DFT results

When rhombohedral barium titanium oxide (+3% biaxial strain in the (10-10) plane) is calculated with vdW-DF-C09, the total energy per atom referenced to zero strain is 16.74 meV per atom and the mean biaxial stress (tension positive) is 6.466 GPa.
We ran MACE-MPA-0 (machine-learned potential) on Ga2O3 in Pbcn (+1% uniaxial strain along [001]) and found that its total energy per atom referenced to zero strain is 0.736 meV per atom and its uniaxial stress (+ tensile, − compressive) is 2.403 GPa.
We ran LDA on Y2ScInN4 in P4/mmm (+3% biaxial strain in the (001) plane) and found that its total energy per atom referenced to zero strain is 25.97 meV per atom and its mean biaxial stress (tension positive) is 9.933 GPa.
We ran BEEF-vdW on Zr2Te3SeCl4 in Cm (+4.5% shear strain between [100] and [010]) and found that its total energy per atom referenced to zero strain is 4.112 meV per atom and its shear stress σs is 0.958 GPa.
We ran PBEsol on RbLiGeF6 in P312 (+2.4% shear strain between [0001] and [1-100]) and found that its total energy per atom referenced to zero strain is 0.393 meV per atom and its shear stress σs is 0.336 GPa.
When wurtzite indium(III) antimonide (+1.5% shear strain between [0001] and [1-100]) is calculated with PBEsol, the total energy per atom referenced to zero strain is 0.382 meV per atom and the shear stress σs is 0.236 GPa.
We ran LDA on RbCd4P2As in R-3m (+1.5% biaxial strain in the (0001) plane) and found that its total energy per atom referenced to zero strain is 3.383 meV per atom and its mean biaxial stress (tension positive) is 1.576 GPa.
We ran SG4 on rhombohedral LaAlO3 in R-3c (-3% biaxial strain in the (0001) plane) and found that its total energy per atom referenced to zero strain is 28.97 meV per atom and its mean biaxial stress (tension positive) is -14.67 GPa.